PtSi3 on amorphous ZrO2 by r2SCAN with HSE06 band edges (remark: a learned potential made the glass; doubtful) -> p-SBH 4.03 eV